Relaxed structures from a DFT study of these cases:
- tetrakis(dimethylamido)hafnium adsorbed on a full inhibitor layer of (dimethylamino)dimethyl(octyl)silane (bound by SiMe2(nOct)(NMe2) → SiC12H28N* + ½ H2; 1.9 per nm²) on bare Ru(0001)
- the reaction Hf(NMe2)4 → C8H23HfN4* + H* (by C-H scission; Hf(NMe2)4 = tetrakis(dimethylamido)hafnium) at a full inhibitor layer of (dimethylamino)dimethyl(octyl)silane (bound by SiMe2(nOct)(NMe2) → SiC12H28N* + ½ H2; 1.9 per nm²) on bare Ru(0001)
- the reaction [C12H28NSi]* + Hf(NMe2)4 → NMe2* + [C12H28NSi]Hf(NMe2)3* (Hf(NMe2)4 = tetrakis(dimethylamido)hafnium) at a full inhibitor layer of (dimethylamino)dimethyl(octyl)silane (bound by SiMe2(nOct)(NMe2) → SiC12H28N* + ½ H2; 1.9 per nm²) on bare Ru(0001)
- the reaction Hf(NMe2)4 → Hf(NMe2)3* + NMe2* (Hf(NMe2)4 = tetrakis(dimethylamido)hafnium) at a full inhibitor layer of (dimethylamino)dimethyl(octyl)silane (bound by SiMe2(nOct)(NMe2) → SiC12H28N* + ½ H2; 1.9 per nm²) on bare Ru(0001)
- tetrakis(dimethylamido)hafnium adsorbed on a full inhibitor layer of (dimethylamino)dimethyl(octyl)silane (bound by SiMe2(nOct)(NMe2) → SiC12H28N* + ½ H2; 1.9 per nm²), less one molecule per cell, on bare Ru(0001)
- the reaction Hf(NMe2)4 → C8H23HfN4* + H* (by C-H scission; Hf(NMe2)4 = tetrakis(dimethylamido)hafnium) at a full inhibitor layer of (dimethylamino)dimethyl(octyl)silane (bound by SiMe2(nOct)(NMe2) → SiC12H28N* + ½ H2; 1.9 per nm²), less one molecule per cell, on bare Ru(0001)
- the reaction Hf(NMe2)4 → Hf(NMe2)3* + NMe2* (Hf(NMe2)4 = tetrakis(dimethylamido)hafnium) at a full inhibitor layer of (dimethylamino)dimethyl(octyl)silane (bound by SiMe2(nOct)(NMe2) → SiC12H28N* + ½ H2; 1.9 per nm²), less one molecule per cell, on bare Ru(0001)
- the reaction [C11H26NSi]* + Hf(NMe2)4 → NMe2* + [C11H26NSi]Hf(NMe2)3* (Hf(NMe2)4 = tetrakis(dimethylamido)hafnium) at a full inhibitor layer of (dimethylamino)dimethyl(octyl)silane (bound by SiMe2(nOct)(NMe2) → SiC12H28N* + ½ H2; 1.9 per nm²), less one molecule per cell, on bare Ru(0001)

They can include metastable forms and reference structures, such as a clean host or a free molecule. Learned potentials proposed many of the starting structures, and made any amorphous part.

A slab (C36H84N3Ru100Si3), relaxed in r2SCAN+rVV10 with the first 50 atoms held:
226
Lattice="13.485 0 0 -6.7425 11.6784 0 0 0 30" pbc="T T F"
Ru 0 1.557 6
Ru 2.697 1.557 6
Ru 5.394 1.557 6
Ru 8.091 1.557 6
Ru 10.788 1.557 6
Ru -1.349 3.893 6
Ru 1.348 3.893 6
Ru 4.045 3.893 6
Ru 6.742 3.893 6
Ru 9.439 3.893 6
Ru -2.697 6.229 6
Ru 0 6.229 6
Ru 2.697 6.229 6
Ru 5.394 6.229 6
Ru 8.091 6.229 6
Ru -4.046 8.564 6
Ru -1.349 8.564 6
Ru 1.348 8.564 6
Ru 4.045 8.564 6
Ru 6.742 8.564 6
Ru -5.394 10.9 6
Ru -2.697 10.9 6
Ru 0 10.9 6
Ru 2.697 10.9 6
Ru 5.394 10.9 6
Ru 1.348 0.779 8.126
Ru 4.045 0.779 8.126
Ru 6.742 0.779 8.126
Ru 9.439 0.779 8.126
Ru 12.136 0.779 8.126
Ru 0 3.114 8.126
Ru 2.697 3.114 8.126
Ru 5.394 3.114 8.126
Ru 8.091 3.114 8.126
Ru 10.788 3.114 8.126
Ru -1.349 5.45 8.126
Ru 1.348 5.45 8.126
Ru 4.045 5.45 8.126
Ru 6.742 5.45 8.126
Ru 9.439 5.45 8.126
Ru -2.697 7.786 8.126
Ru 0 7.786 8.126
Ru 2.697 7.786 8.126
Ru 5.394 7.786 8.126
Ru 8.091 7.786 8.126
Ru -4.046 10.121 8.126
Ru -1.349 10.121 8.126
Ru 1.348 10.121 8.126
Ru 4.045 10.121 8.126
Ru 6.742 10.121 8.126
Ru 5.405 1.556 10.236
Ru 10.787 1.559 10.249
Ru -1.342 3.894 10.25
Ru 2.692 6.241 10.197
Ru -4.046 8.552 10.238
Ru 1.347 8.558 10.234
Ru 4.042 8.551 10.226
Ru 6.748 8.566 10.247
Ru -5.405 10.906 10.247
Ru -2.68 10.899 10.243
Ru -0.005 1.573 10.291
Ru 2.704 1.561 10.261
Ru 8.087 1.559 10.26
Ru 1.349 3.907 10.274
Ru 4.042 3.892 10.251
Ru 6.746 3.894 10.252
Ru 9.436 3.887 10.255
Ru -2.698 6.229 10.26
Ru 0.011 6.218 10.255
Ru 5.402 6.219 10.26
Ru 8.09 6.226 10.252
Ru -1.355 8.578 10.253
Ru -0.011 10.91 10.265
Ru 2.696 10.885 10.252
Ru 5.389 10.893 10.257
Ru 1.375 0.787 12.297
Ru 4.015 0.756 12.337
Ru 6.733 0.802 12.304
Ru 9.429 0.754 12.319
Ru 12.111 0.75 12.306
Ru 2.729 3.1 12.306
Ru 5.387 3.109 12.292
Ru 8.082 3.126 12.304
Ru 10.761 3.141 12.293
Ru 4.077 5.447 12.32
Ru 6.763 5.432 12.304
Ru -1.358 5.475 12.288
Ru 9.428 5.458 12.3
Ru -2.693 7.746 12.294
Ru -0.017 7.784 12.281
Ru 5.434 7.798 12.293
Ru 8.099 7.757 12.287
Ru 2.698 7.864 12.346
Ru -4.068 10.131 12.268
Ru 1.336 10.078 12.288
Ru 6.751 10.094 12.3
Ru -0.018 3.125 12.417
Ru -1.335 10.099 12.403
Ru 4.021 10.143 12.367
Ru 1.337 5.451 12.503
C 2.731 6.374 13.722
H 3.721 5.731 14.037
C -3.81 11.617 14.032
H -4.151 10.521 14.143
C 4.021 11.444 14.065
H 11.637 0.493 14.208
H 9.849 0.423 14.283
H 2.057 0.477 14.442
H 5.692 7.887 14.385
H 7.063 10.118 14.439
H 7.231 1.047 14.58
H -1.909 7.927 14.622
H 11.195 2.777 14.71
N -0.227 3.268 14.664
H -1.947 4.517 14.667
Si 0.958 4.692 14.71
H 2.561 6.792 14.719
N -1.565 10.006 14.721
H 5.027 2.146 14.894
H -3.381 8.873 14.888
H 0.459 10.587 14.901
H 0.159 8.854 15.019
H -0.377 1.213 15.07
C -1.605 3.563 15.075
C -2.324 8.804 15.143
H 1.25 1.876 15.197
H 2.965 3.252 15.212
H 7.176 3.439 15.186
C -0.224 9.839 15.298
Si -2.418 11.515 15.28
C 0.203 2.077 15.393
H 2.336 8.9 15.363
H -0.847 6.247 15.519
C 5.481 8.067 15.478
C 6.875 9.991 15.544
C 6.886 1.348 15.589
C 5.36 1.381 15.613
H 8.615 2.602 15.735
H 4.496 7.66 15.69
Si 4.188 10.515 15.724
C 2.387 3.989 15.788
N 5.575 9.458 15.821
C 7.534 2.691 15.907
C 0.13 5.93 15.883
H 7.661 9.311 15.893
H 4.332 4.928 15.972
H 0.741 6.831 15.979
H 6.244 7.479 16.002
H 7.022 10.97 16.004
H -1.691 3.595 16.171
H -2.221 8.634 16.223
C 2.721 9.482 16.202
H 7.275 0.584 16.269
H 3.026 5.986 16.43
H -0.253 9.899 16.398
H 0.066 2.212 16.476
C 3.368 4.95 16.491
H 5.021 1.724 16.6
H 1.876 3.417 16.57
H 1.925 10.12 16.588
H 10.548 1.032 16.77
H 0.006 5.504 16.885
C 11.177 0.169 17.028
H 12.205 0.539 16.958
H 3.011 8.805 17.011
H -3.853 10.291 16.984
C -3.154 11.128 16.974
H 3.049 0.339 17.318
C 7.299 3.184 17.335
H 6.242 3.432 17.475
H 7.849 4.123 17.475
H -2.372 10.927 17.714
H 1.936 6.825 17.926
C 3.585 4.623 17.971
H 8.739 1.799 18.112
H 3.852 3.564 18.072
H 4.445 5.196 18.339
H 7.08 1.309 18.387
C 7.749 2.179 18.393
H 0.024 8.247 18.387
H 1.497 4.392 18.482
C 4.172 11.428 18.476
H 3.103 11.238 18.623
H 4.683 10.48 18.69
C 2.375 4.933 18.857
C 2.044 6.42 18.936
H 10.891 1.757 19.227
H 12.458 0.977 19.324
H -0.01 6 19.393
H 2.891 6.95 19.388
H 2.125 9.189 19.392
C 11.382 0.807 19.47
C 0.225 8.133 19.46
C 0.758 6.721 19.701
H 0.747 10.226 19.745
C 7.816 2.735 19.81
H 8.51 3.585 19.836
H 6.055 3.982 19.778
H 2.555 4.546 19.866
C 1.171 9.234 19.921
H -0.739 8.245 19.967
H 5.762 2.336 20.3
C 6.471 3.17 20.382
H 8.247 1.974 20.471
H 11.426 3.243 20.832
H 0.914 6.561 20.775
C 11.128 0.443 20.927
H 1.382 9.148 20.99
H 10.047 0.396 21.108
H 4.769 11.111 21.11
H -0.627 1.41 21.745
H 0.078 4.326 21.666
C 11.239 2.835 21.832
C 6.578 3.616 21.834
C 11.776 1.41 21.918
H 7.258 4.466 21.929
H 10.15 2.81 21.953
H 5.61 3.913 22.242
H 6.973 2.812 22.461
C -0.148 4.011 22.688
H -2.161 4.751 22.793
H 11.629 1.038 22.938
H 0.428 3.105 22.888
C -1.646 3.788 22.864
H 0.22 4.786 23.363
H -1.849 3.406 23.871

A slab (C32H80HfN6Ru100Si2), relaxed in r2SCAN+rVV10 with the first 50 atoms held:
221
Lattice="13.485 0 0 -6.7425 11.6784 0 0 0 32.5" pbc="T T F"
Ru 0 1.557 6
Ru 2.697 1.557 6
Ru 5.394 1.557 6
Ru 8.091 1.557 6
Ru 10.788 1.557 6
Ru -1.349 3.893 6
Ru 1.348 3.893 6
Ru 4.045 3.893 6
Ru 6.742 3.893 6
Ru 9.439 3.893 6
Ru -2.697 6.229 6
Ru 0 6.229 6
Ru 2.697 6.229 6
Ru 5.394 6.229 6
Ru 8.091 6.229 6
Ru -4.046 8.564 6
Ru -1.349 8.564 6
Ru 1.348 8.564 6
Ru 4.045 8.564 6
Ru 6.742 8.564 6
Ru -5.394 10.9 6
Ru -2.697 10.9 6
Ru 0 10.9 6
Ru 2.697 10.9 6
Ru 5.394 10.9 6
Ru 1.348 0.779 8.126
Ru 4.045 0.779 8.126
Ru 6.742 0.779 8.126
Ru 9.439 0.779 8.126
Ru 12.136 0.779 8.126
Ru 0 3.114 8.126
Ru 2.697 3.114 8.126
Ru 5.394 3.114 8.126
Ru 8.091 3.114 8.126
Ru 10.788 3.114 8.126
Ru -1.349 5.45 8.126
Ru 1.348 5.45 8.126
Ru 4.045 5.45 8.126
Ru 6.742 5.45 8.126
Ru 9.439 5.45 8.126
Ru -2.697 7.786 8.126
Ru 0 7.786 8.126
Ru 2.697 7.786 8.126
Ru 5.394 7.786 8.126
Ru 8.091 7.786 8.126
Ru -4.046 10.121 8.126
Ru -1.349 10.121 8.126
Ru 1.348 10.121 8.126
Ru 4.045 10.121 8.126
Ru 6.742 10.121 8.126
Ru 5.38 1.548 10.226
Ru 10.787 1.547 10.241
Ru 8.093 1.56 10.248
Ru -1.34 3.903 10.248
Ru 1.347 3.894 10.24
Ru -0.004 6.206 10.239
Ru 2.7 6.227 10.232
Ru 1.362 8.567 10.231
Ru 4.064 8.568 10.204
Ru 6.746 8.561 10.249
Ru -0.012 1.56 10.252
Ru 2.695 1.558 10.255
Ru 4.03 3.897 10.262
Ru 6.737 3.889 10.256
Ru 9.427 3.894 10.258
Ru -2.7 6.233 10.26
Ru 5.395 6.237 10.257
Ru 8.087 6.226 10.251
Ru -4.05 8.563 10.257
Ru -1.36 8.572 10.267
Ru -5.394 10.9 10.262
Ru -2.694 10.897 10.264
Ru -0.008 10.896 10.265
Ru 2.698 10.896 10.256
Ru 5.395 10.903 10.254
Ru 1.357 0.763 12.284
Ru 6.736 0.81 12.31
Ru 9.441 0.779 12.293
Ru 12.104 0.751 12.28
Ru 2.705 3.128 12.301
Ru 5.372 3.122 12.315
Ru 8.109 3.129 12.296
Ru 10.76 3.113 12.282
Ru 4.093 5.44 12.309
Ru 9.441 5.449 12.311
Ru -1.398 5.451 12.295
Ru 6.727 5.45 12.305
Ru -2.722 7.766 12.3
Ru 0.022 7.756 12.296
Ru 2.664 7.756 12.308
Ru 5.393 7.772 12.291
Ru 8.084 7.78 12.306
Ru -4.066 10.111 12.301
Ru 4.037 10.106 12.316
Ru 6.753 10.105 12.308
Ru 1.37 10.154 12.289
Ru 4.065 0.786 12.354
Ru -0.027 3.071 12.378
Ru -1.344 10.093 12.398
Ru 1.334 5.447 12.511
C 1.523 7.043 13.823
C 5.233 1.231 14.118
H 0.454 7.436 14.097
H 6.369 1.061 14.211
H 3.835 10.044 14.381
H 1.469 1.565 14.639
H 5.121 2.243 14.557
N -0.116 2.951 14.57
Si 0.917 4.481 14.644
H 0.858 9.403 14.621
H 11.428 2.172 14.743
N -1.15 10.095 14.725
H 6.423 10.382 14.655
H -4.345 10.675 14.72
H -0.16 0.867 14.811
H -1.975 3.948 14.773
H 1.998 7.094 14.807
H 0.699 11.139 14.928
H 9.294 1.107 15.048
H 3.017 3.155 15.018
H 9.426 5.25 15.036
H 3.904 5.46 15.021
H -1.16 8.004 15.032
H -2.762 8.735 14.961
C 0.477 1.716 15.08
C -1.479 3.033 15.105
H 7.134 4.712 15.149
H 8.65 6.813 15.066
C 0.268 10.162 15.151
C -1.742 8.878 15.323
Si -2.037 11.562 15.308
H 4.165 8.595 15.367
C 3.943 9.669 15.445
H 9.3 2.788 15.59
C 2.479 3.931 15.586
H -1.001 5.842 15.575
H 5.96 6.699 15.589
C -3.814 11.076 15.592
C 8.837 5.922 15.681
C 6.272 10.1 15.728
H 6.487 9.025 15.78
H 2.37 0.265 15.945
C 9.016 1.765 15.88
C 3.457 5.05 15.942
C -0.042 5.478 15.948
H 2.946 9.794 15.887
H 7.918 1.759 15.963
C 7.503 5.266 16.025
H 0.572 1.738 16.178
H -1.477 3.002 16.204
H 0.365 9.973 16.229
N 4.936 10.408 16.159
H 0.528 6.343 16.293
H 7.011 10.648 16.314
H 5.17 3.821 16.411
H 2.92 5.881 16.419
H -1.747 8.942 16.421
H -3.85 10.329 16.392
H 2.136 3.449 16.515
C 6.45 6.279 16.478
H -2.895 6.796 16.629
H 7.664 4.518 16.815
H -0.24 4.846 16.82
C 4.55 4.584 16.901
C 9.661 6.296 16.906
H 6.227 0.929 16.976
H 6.95 7.12 16.974
C 5.33 0.302 17.051
N 9.65 1.343 17.104
H 3.772 1.798 17.303
H 9.928 5.405 17.482
C 5.427 5.705 17.451
H 9.11 6.965 17.573
H -1.096 11.071 17.577
H 4.062 4.081 17.743
Hf 4.208 11.583 17.665
H 4.775 6.507 17.819
C 4.269 1.019 17.895
H 9.574 3.214 18.11
H 3.482 0.306 18.166
C 9.274 2.164 18.24
H 5.972 5.332 18.326
H 8.187 2.148 18.416
H 0.379 2.383 18.436
H -1.353 2.75 18.521
N 12.587 0.701 18.591
H -5.647 11.67 18.665
N 3.155 10.274 18.837
C -0.577 2.076 18.894
H 5.515 2.455 18.876
H 3.134 8.159 18.92
H 4.741 8.889 18.866
H 1.154 9.598 18.942
H 6.597 10.432 18.895
H 1.358 11.356 18.955
C 6.85 11.476 19.115
C 4.813 1.664 19.163
H 9.752 1.802 19.164
C 3.731 9.018 19.268
C 1.795 10.418 19.306
H 3.061 2.883 19.426
H 5.393 0.928 19.735
H -0.478 2.244 19.978
C 3.7 2.232 20.038
H 4.319 4.883 20.189
H -6.522 11.567 20.205
H 5.849 4.048 20.346
H 3.058 1.406 20.366
H 3.796 8.945 20.365
H 1.732 10.406 20.406
C 4.93 4.297 20.888
H 5.491 7.011 20.959
H 7.008 6.146 21.189
C 4.183 3.02 21.253
C 6.065 6.414 21.673
H 4.827 2.384 21.873
H 3.319 3.28 21.876
C 5.291 5.168 22.083
H 6.298 7.049 22.529
H 4.374 5.457 22.609
H 5.881 4.582 22.796

A slab (C32H80HfN6Ru100Si2), relaxed in r2SCAN+rVV10 with the first 50 atoms held:
221
Lattice="13.485 0 0 -6.7425 11.6784 0 0 0 32.5" pbc="T T F"
Ru 0 1.557 6
Ru 2.697 1.557 6
Ru 5.394 1.557 6
Ru 8.091 1.557 6
Ru 10.788 1.557 6
Ru -1.349 3.893 6
Ru 1.348 3.893 6
Ru 4.045 3.893 6
Ru 6.742 3.893 6
Ru 9.439 3.893 6
Ru -2.697 6.229 6
Ru 0 6.229 6
Ru 2.697 6.229 6
Ru 5.394 6.229 6
Ru 8.091 6.229 6
Ru -4.046 8.564 6
Ru -1.349 8.564 6
Ru 1.348 8.564 6
Ru 4.045 8.564 6
Ru 6.742 8.564 6
Ru -5.394 10.9 6
Ru -2.697 10.9 6
Ru 0 10.9 6
Ru 2.697 10.9 6
Ru 5.394 10.9 6
Ru 1.348 0.779 8.126
Ru 4.045 0.779 8.126
Ru 6.742 0.779 8.126
Ru 9.439 0.779 8.126
Ru 12.136 0.779 8.126
Ru 0 3.114 8.126
Ru 2.697 3.114 8.126
Ru 5.394 3.114 8.126
Ru 8.091 3.114 8.126
Ru 10.788 3.114 8.126
Ru -1.349 5.45 8.126
Ru 1.348 5.45 8.126
Ru 4.045 5.45 8.126
Ru 6.742 5.45 8.126
Ru 9.439 5.45 8.126
Ru -2.697 7.786 8.126
Ru 0 7.786 8.126
Ru 2.697 7.786 8.126
Ru 5.394 7.786 8.126
Ru 8.091 7.786 8.126
Ru -4.046 10.121 8.126
Ru -1.349 10.121 8.126
Ru 1.348 10.121 8.126
Ru 4.045 10.121 8.126
Ru 6.742 10.121 8.126
Ru 5.379 1.547 10.228
Ru 10.787 1.548 10.241
Ru 8.093 1.56 10.249
Ru -1.34 3.903 10.25
Ru 1.346 3.893 10.239
Ru -0.004 6.206 10.239
Ru 2.7 6.227 10.232
Ru 1.362 8.567 10.23
Ru 4.064 8.568 10.205
Ru 6.746 8.562 10.249
Ru -0.013 1.559 10.252
Ru 2.695 1.558 10.253
Ru 4.031 3.898 10.26
Ru 6.738 3.889 10.257
Ru 9.427 3.893 10.258
Ru -2.7 6.233 10.26
Ru 5.395 6.237 10.257
Ru 8.087 6.226 10.25
Ru -4.05 8.563 10.258
Ru -1.361 8.572 10.266
Ru -5.394 10.899 10.262
Ru -2.694 10.896 10.263
Ru -0.008 10.896 10.265
Ru 2.698 10.896 10.257
Ru 5.395 10.903 10.254
Ru 12.102 0.75 12.281
Ru 1.355 0.761 12.284
Ru 6.734 0.81 12.311
Ru 9.442 0.778 12.293
Ru 2.708 3.131 12.297
Ru 5.372 3.124 12.314
Ru 8.109 3.13 12.298
Ru 10.76 3.117 12.282
Ru -1.401 5.448 12.297
Ru 4.093 5.44 12.309
Ru 6.729 5.45 12.305
Ru 9.439 5.448 12.31
Ru -2.724 7.764 12.301
Ru 0.021 7.757 12.294
Ru 2.662 7.757 12.309
Ru 5.394 7.773 12.291
Ru 8.083 7.78 12.306
Ru -4.067 10.11 12.302
Ru 4.037 10.105 12.317
Ru 6.752 10.104 12.307
Ru 1.37 10.154 12.289
Ru 4.064 0.787 12.353
Ru -0.022 3.067 12.38
Ru -1.344 10.092 12.397
Ru 1.333 5.448 12.505
C 1.514 7.044 13.818
C 5.22 1.225 14.122
H 0.442 7.442 14.086
H 6.355 1.056 14.217
H 3.844 9.996 14.398
H 1.587 1.632 14.631
H 5.104 2.234 14.565
N -0.075 2.926 14.572
Si 0.898 4.496 14.641
H 0.844 9.383 14.654
N -1.16 10.087 14.728
H 6.396 10.381 14.707
H -4.356 10.644 14.72
H 0.001 0.839 14.787
H 11.525 2.032 14.796
H -1.99 3.809 14.769
H 1.978 7.095 14.808
H 0.693 11.126 14.914
H 9.294 1.042 15.031
H 3.854 5.56 15.005
H 8.836 6.621 15.04
H -1.164 7.996 15.035
H -2.769 8.72 14.955
C 0.586 1.722 15.068
C -1.433 2.937 15.124
H 3.022 3.234 15.063
H 7.241 4.625 15.237
C 0.255 10.158 15.161
H 9.569 5.061 15.31
C -1.751 8.867 15.322
Si -2.053 11.551 15.306
H 6.074 6.651 15.431
H 4.192 8.561 15.395
H 9.306 2.741 15.515
H -1.091 5.791 15.505
C 3.936 9.629 15.465
C 2.466 4.012 15.61
C -3.826 11.052 15.59
C 9.009 1.731 15.836
C 8.941 5.824 15.791
C 6.245 10.121 15.783
H 2.349 0.233 15.944
H 7.909 1.737 15.901
C 3.428 5.153 15.937
C -0.124 5.477 15.906
H 6.493 9.055 15.865
H 2.928 9.727 15.887
C 7.563 5.239 16.09
H 0.676 1.737 16.166
H -1.415 2.943 16.222
H 0.403 6.373 16.24
H 0.346 9.998 16.244
N 4.895 10.396 16.196
H 5.155 3.945 16.404
H 2.883 5.98 16.414
C 6.514 6.315 16.381
H -1.764 8.931 16.42
H -3.852 10.304 16.389
H 6.96 10.704 16.365
H 2.132 3.547 16.551
H -0.311 4.859 16.79
H -2.845 6.757 16.778
H 7.012 7.192 16.809
H 7.643 4.558 16.949
C 4.546 4.723 16.883
C 5.304 0.304 17.048
H 6.231 0.886 16.976
C 9.653 6.363 17.025
N 9.621 1.344 17.082
H 3.813 1.879 17.229
C 5.435 5.87 17.361
H 9.086 7.168 17.502
H 4.794 6.722 17.622
H -1.177 11.072 17.603
Hf 4.153 11.58 17.688
C 4.259 1.091 17.85
H 4.082 4.249 17.756
H 9.792 5.575 17.772
H 9.561 3.248 18.02
H 3.433 0.423 18.118
C 9.243 2.208 18.184
H 8.153 2.214 18.346
H 5.934 5.572 18.29
H 0.356 2.339 18.494
H -1.369 2.743 18.517
N 12.527 0.687 18.631
H 5.529 2.508 18.829
H -5.723 11.624 18.767
C -0.62 2.06 18.925
H 1.057 9.627 18.895
N 3.063 10.297 18.856
H 1.266 11.385 18.884
H 3.037 8.184 18.982
H 4.645 8.913 18.974
H 6.495 10.409 18.966
C 4.804 1.737 19.116
H 9.704 1.87 19.126
C 6.759 11.449 19.189
C 3.62 9.051 19.335
C 1.686 10.453 19.269
H 3.065 2.983 19.35
H 5.359 0.994 19.703
H -0.552 2.244 20.009
C 3.697 2.34 19.977
H 4.256 5.026 20.126
H 5.799 4.201 20.184
H 3.046 1.529 20.325
H -6.645 11.544 20.282
H 3.644 9.001 20.435
H 1.581 10.46 20.366
C 4.91 4.435 20.781
H 5.419 7.165 20.874
H 6.963 6.323 20.972
C 4.193 3.149 21.174
C 6.054 6.563 21.529
H 4.861 2.53 21.785
H 3.341 3.402 21.815
C 5.332 5.295 21.965
H 6.337 7.183 22.382
H 5.979 4.708 22.627
H 4.447 5.556 22.556

A slab (C24H56N2Ru100Si2), relaxed in r2SCAN+rVV10 with the first 50 atoms held:
184
Lattice="13.485 0 0 -6.7425 11.6784 0 0 0 27.5" pbc="T T F"
Ru 0 1.557 6
Ru 2.697 1.557 6
Ru 5.394 1.557 6
Ru 8.091 1.557 6
Ru 10.788 1.557 6
Ru -1.349 3.893 6
Ru 1.348 3.893 6
Ru 4.045 3.893 6
Ru 6.742 3.893 6
Ru 9.439 3.893 6
Ru -2.697 6.229 6
Ru 0 6.229 6
Ru 2.697 6.229 6
Ru 5.394 6.229 6
Ru 8.091 6.229 6
Ru -4.046 8.564 6
Ru -1.349 8.564 6
Ru 1.348 8.564 6
Ru 4.045 8.564 6
Ru 6.742 8.564 6
Ru -5.394 10.9 6
Ru -2.697 10.9 6
Ru 0 10.9 6
Ru 2.697 10.9 6
Ru 5.394 10.9 6
Ru 1.348 0.779 8.126
Ru 4.045 0.779 8.126
Ru 6.742 0.779 8.126
Ru 9.439 0.779 8.126
Ru 12.136 0.779 8.126
Ru 0 3.114 8.126
Ru 2.697 3.114 8.126
Ru 5.394 3.114 8.126
Ru 8.091 3.114 8.126
Ru 10.788 3.114 8.126
Ru -1.349 5.45 8.126
Ru 1.348 5.45 8.126
Ru 4.045 5.45 8.126
Ru 6.742 5.45 8.126
Ru 9.439 5.45 8.126
Ru -2.697 7.786 8.126
Ru 0 7.786 8.126
Ru 2.697 7.786 8.126
Ru 5.394 7.786 8.126
Ru 8.091 7.786 8.126
Ru -4.046 10.121 8.126
Ru -1.349 10.121 8.126
Ru 1.348 10.121 8.126
Ru 4.045 10.121 8.126
Ru 6.742 10.121 8.126
Ru 10.789 1.548 10.25
Ru 5.385 1.552 10.225
Ru 8.101 1.556 10.243
Ru -1.344 3.898 10.242
Ru 6.741 3.89 10.25
Ru 2.69 6.239 10.2
Ru -4.047 8.565 10.249
Ru 1.344 8.558 10.237
Ru 4.048 8.557 10.246
Ru 6.745 8.565 10.248
Ru 2.698 10.898 10.247
Ru -0.003 1.564 10.257
Ru 2.695 1.555 10.255
Ru 1.347 3.909 10.274
Ru 4.039 3.893 10.265
Ru 9.434 3.891 10.258
Ru -2.701 6.229 10.26
Ru 0.012 6.216 10.263
Ru 5.402 6.227 10.256
Ru 8.091 6.224 10.256
Ru -1.356 8.572 10.252
Ru -5.393 10.899 10.256
Ru -2.693 10.895 10.258
Ru -0.006 10.898 10.258
Ru 5.397 10.899 10.25
Ru 12.124 0.737 12.285
Ru 1.366 0.756 12.291
Ru 6.752 0.799 12.301
Ru 9.45 0.771 12.296
Ru 2.7 3.078 12.31
Ru 5.39 3.107 12.312
Ru 8.115 3.127 12.298
Ru 10.758 3.102 12.29
Ru 6.762 5.441 12.301
Ru -1.36 5.473 12.294
Ru 4.075 5.461 12.317
Ru 9.426 5.458 12.303
Ru -2.698 7.753 12.297
Ru -0.022 7.77 12.282
Ru 2.704 7.85 12.343
Ru 5.444 7.804 12.298
Ru 8.09 7.779 12.306
Ru -4.075 10.122 12.295
Ru 1.389 10.107 12.287
Ru 4.041 10.108 12.306
Ru 6.745 10.113 12.303
Ru 4.068 0.776 12.358
Ru -0.04 3.08 12.396
Ru -1.343 10.082 12.389
Ru 1.32 5.432 12.504
C 2.704 6.359 13.725
C 5.343 1.255 14.043
H 6.498 1.073 14.141
H 3.681 5.734 14.052
H 5.262 2.27 14.491
N -0.251 3.02 14.591
Si 0.952 4.428 14.646
H 11.174 2.556 14.694
H 3.198 3.308 14.743
H -1.945 4.296 14.731
H 2.515 6.822 14.7
H 0.483 8.82 14.696
N -1.24 10.043 14.702
H 0.83 10.563 14.728
H 1.115 1.416 14.777
H -1.689 7.985 14.811
H 12.891 0.958 14.864
H -3.101 9.044 14.957
C -1.607 3.317 15.074
H 6.321 9.48 15.13
C 0.159 9.783 15.11
H -4.291 11.116 15.074
C 0.138 1.724 15.156
H 5.673 6.978 15.218
C -2.054 8.927 15.239
H 5.078 4.568 15.292
Si -1.846 11.646 15.328
H 3.857 9.448 15.422
C 2.5 3.691 15.509
H -0.806 5.936 15.629
H 4.433 11.094 15.579
C 0.188 5.6 15.927
C -3.62 11.471 15.86
H 0.803 6.496 16.042
C 4.475 10.105 16.044
H 2.198 2.812 16.083
C 5.908 9.598 16.144
H 2.774 0.778 16.18
H -1.645 3.291 16.171
C 5.309 7.107 16.25
H 4.245 7.355 16.169
H 0.259 9.736 16.201
H 0.174 1.767 16.255
C 4.779 4.603 16.348
H 2.947 5.696 16.253
H -1.97 8.866 16.333
C 3.254 4.668 16.442
H 6.933 0.61 16.521
H 6.529 10.353 16.639
H -3.696 10.8 16.72
C 5.894 0.474 16.844
H 5.131 3.667 16.795
H 0.114 5.12 16.909
C 6.049 8.273 16.895
C 5.48 5.792 17.009
H 7.112 8.017 16.973
H 4.01 10.175 17.033
H 5.539 1.491 17.067
H 6.55 5.573 17.096
H 2.951 4.473 17.476
H 8.416 0.147 17.871
H 5.688 8.402 17.925
H -0.613 10.29 17.938
H 5.109 5.915 18.036
H 1.848 9.249 18.044
C -0.902 11.327 18.132
H 2.19 6.709 18.223
H -1.936 11.287 18.493
C 8.24 0.18 18.952
C 1.785 9.307 19.14
C 6.729 0.23 19.238
H 8.705 1.107 19.297
C 2.151 6.805 19.31
H 6.423 1.27 19.392
H 0.731 9.147 19.396
H 3.305 10.792 19.404
H 3.667 8.326 19.461
H 1.118 6.622 19.618
C 2.232 10.687 19.603
H 2.771 6.013 19.734
C 2.618 8.185 19.746
H -0.217 11.39 20.181
H 2.117 10.752 20.692
H 2.586 8.263 20.839
